[r2SCAN meta-GGA] tetragonal Sc4Pd5Pt4 (#87): plasma frequency = 3.30 eV, rms Fermi velocity = 4.06 ×10⁵ m/s, resistivity times mean free path = 20.2 ×10⁻¹⁶ Ω m², lowest plasma frequency = 3.26 eV, highest plasma frequency = 3.39 eV, resistivity times mean free path along best axis = 18.2 ×10⁻¹⁶ Ω m²
[r2SCAN meta-GGA] tetragonal CuGaAl6 (#123): shear modulus = 35.1 GPa, Young's modulus = 93.7 GPa, Poisson ratio = 0.33, density = 3.99 g/cm³, hydrostatic bulk modulus = 94.0 GPa, universal anisotropy index = 0.02
[r2SCAN meta-GGA] tetragonal YFeGe (#139): electrons per atom (filled shells, Ge 4p) = 3.3, band centre from the Fermi level (filled shells, Ge 4p) = -2.79 eV
[r2SCAN meta-GGA] monoclinic V4CN (#12): elastic constant (C46) = -57.3 GPa
[r²SCAN+rVV10] La2NiSb4 (P-4m2): volume = 27.3 Å³/atom
[r²SCAN+rVV10] monoclinic CaAgSn2Te4 (#10): colour CIELAB (L*) = 71, colour CIELAB (a*) = -1, colour CIELAB (b*) = -7, colour CIELAB (C*) = 7
[r2SCAN meta-GGA] monoclinic Y3Mg2In4 (#12): elastic constant (C44) = 46.8 GPa, elastic constant (C55) = 31.5 GPa, elastic constant (C66) = 47.0 GPa, elastic constant (C15) = -5.8 GPa, elastic constant (C25) = 3.4 GPa, elastic constant (C35) = -13.5 GPa
[r²SCAN+U] monoclinic SrLaCuSbO6 (#7): volume = 12.9 Å³/atom
[r2SCAN meta-GGA] orthorhombic EuPaIr2 (#59): mean Bader basin volume (Eu) = 20.5 Å³, mean Bader basin volume (Pa) = 20.6 Å³, mean Bader basin volume (Ir) = 26.7 Å³
[r2SCAN meta-GGA] Zr6FePt2 (Amm2): elastic constant (C11) = 177 GPa, elastic constant (C12) = 103 GPa, elastic constant (C13) = 118 GPa, elastic constant (C22) = 180 GPa, elastic constant (C23) = 109 GPa, elastic constant (C33) = 196 GPa
[r²SCAN+rVV10] CeCl3·7H2O (P-1): magnetisation = 0.045 T
[HSE06 hybrid DFT] YCo3 (R-3m): theoretical band gap = 0.00 eV